DFT results

cubic CoRb₂F₆ (space group Fm3̄m, No. 225) was studied in AM05, where its net magnetic moment equals 0.11 μB/atom.

cubic Cr₁₁Si₅ (space group Pm3̄m, No. 221) was studied in PBEsol (remark: doubtful), where its net magnetic moment equals 0.44 μB/atom.

NpO2 (space group Fm-3m) was studied in r2SCAN-L, where its net magnetic moment equals 1.00 μB/atom.

orthorhombic CoLiCl₃ (space group Cmc2₁, No. 36) was studied in HSE06+D3(BJ), where its net magnetic moment equals 0.60 μB/atom.

Within rSCAN, trigonal VBaNaF₆ (space group P312, No. 149) (-0.5% biaxial strain in the (0001) plane) is found to have a net magnetic moment of 0.22 μB/atom.

cubic AlNiMn₆ (space group Pm3̄, No. 200) was studied in r2SCAN, where its net magnetic moment equals 2.82 μB/atom.

Within HSE06+D3(BJ), PtNO2F6 (space group Cmmm) is found to have a net magnetic moment of 0.10 μB/atom.

Zn3GaFeO6 (space group R3m) was studied in PBEsol, where its net magnetic moment equals 0.24 μB/atom.

hexagonal MnI₃ (manganese triiodide) (space group P6₃/mcm, No. 193) was studied in r2SCAN+rVV10, where its net magnetic moment equals 1.00 μB/atom.

monoclinic Al₂NiCo₃ (space group Cm, No. 8) was studied in OFR2, where its net magnetic moment equals 0.61 μB/atom.

trigonal Al₂MnMo₃C₂ (space group P3m1, No. 156) was studied in PBEsol, where its net magnetic moment equals 0.21 μB/atom.

Within r2SCAN, monoclinic Pt₇Mn₃ (space group C2/m, No. 12) (spins ferromagnetic) is found to have a net magnetic moment of 1.35 μB/atom.

orthorhombic USb₂ (uranium diantimonide) (space group Pnma, No. 62) was studied in HSE12s, where its net magnetic moment equals 0.69 μB/atom.

Within BEEF-vdW, ZrV2Te4 (space group C2/m) is found to have a net magnetic moment of 0.00 μB/atom.

rhombohedral MoMn₂N (space group R3m, No. 160) was studied in N12, where its net magnetic moment equals 0.34 μB/atom.

Within PBEsol+SOC, tetragonal InFeZr₂ (space group P4/mmm, No. 123) is found to have a net magnetic moment of 0.17 μB/atom.

Within HSE06, cubic FeBe₅ (space group F4̄3m, No. 216) is found to have a net magnetic moment of 0.39 μB/atom.

Within HSE06, monoclinic Ti₂Si₂O₇ (space group C2/m, No. 12) (+2.25% uniaxial strain along [010], other dimensions held) is found to have a net magnetic moment of 0.18 μB/atom.

Within MS2, tetragonal VBSbO (space group P4/nmm, No. 129) is found to have a net magnetic moment of 0.69 μB/atom.

trigonal ZnCo₃Mn₅Nb₃ (space group P3m1, No. 156) was studied in OFR2, where its net magnetic moment equals 0.16 μB/atom.

orthorhombic ytterbium ferrite was studied in PBEsol (remark: doubtful), where its net magnetic moment equals 0.70 μB/atom. Experiment gives it a saturation moment per atom of 0.009 μB (orthoferrite, in a saturating field, weak ferromagnetic moment of canted antiferromagnet).

Within PBEsol+SOC, orthorhombic RhCoFeV (space group Pmmm, No. 47) is found to have a net magnetic moment of 0.30 μB/atom.

FePt2Zn (space group Pmmm) (spins up-up-down) was studied in r2SCAN, where its net magnetic moment equals 0.29 μB/atom.

Within PBEsol, hexagonal In₃Cu₂Ti₃ (space group P6̄2m, No. 189) (+1.6% biaxial strain in the (0001) plane) is found to have a net magnetic moment of 0.00 μB/atom.

Within mBEEF, hexagonal Ni₇Ti (space group P6̄m2, No. 187) (on the lattice of VNi7) is found to have a net magnetic moment of 0.32 μB/atom.

tetragonal Rh₂PuSi₂ (space group I4/mmm, No. 139) was studied in PBEsol (remark: not the ground state), where its net magnetic moment equals 1.06 μB/atom.

Within WC, orthorhombic ordered MnSe₀.₅Te₀.₅ (space group Pmmn, No. 59) (remark: not the ground state) is found to have a net magnetic moment of 2.33 μB/atom.

Within HSE06, trigonal Fe₂RuBa₃S₉ (space group P3̄m1, No. 164) is found to have a net magnetic moment of 0.92 μB/atom.

tetragonal GaNi₂Fe (space group I4/mmm, No. 139) (on the lattice of FePt2Ga) was studied in r2SCAN, where its net magnetic moment equals 1.14 μB/atom. When unstrained GaNi2Fe (orthorhombic martensite) is measured, the saturation moment per atom is 0.792 μB (5 K).

tetragonal CoRu₃MoTi₃ (space group P4mm, No. 99) (+3% biaxial strain in the (100) plane, other dimensions held) was studied in r2SCAN, where its net magnetic moment equals 0.27 μB/atom.

Within PBEsol, orthorhombic Co₃Ag₃Mo₂ (space group Amm2, No. 38) (+3% uniaxial strain along [010]) is found to have a net magnetic moment of 0.05 μB/atom.

Within rVV10, Fe6Co2PtNi (space group P4mm) is found to have a net magnetic moment of 2.01 μB/atom.